First-principles data

Crystal  Symmetry  Functional  Remark  E_f [eV per atom]
CsRb3Au2HCl  Pm  r2SCAN meta-GGA  -  -0.74
InGa2B2As5  Imm2  optB88-vdW  doubtful: it includes the strain energy of another functional's geometry  -0.01
ZrHfNi2Ge4  P4mm  r²SCAN+rVV10  -  -0.58
TaMoSSe₃  P3m1  rVV10  -  -0.73
Ca₆SiGeO₂  Fm-3m  r²SCAN+rVV10  -  -1.73
ordered K₂S₀.₅Se₀.₅  P4/mmm  r2SCAN meta-GGA  -  -1.28
Sr₃Ti₂SnO₉  P-3m1  MACE-MPA-0 (machine-learned potential)  -  -2.98
NaAg₃Cl₃Br  P4/mmm  r²SCAN+D3(BJ)-ATM  -  -1.00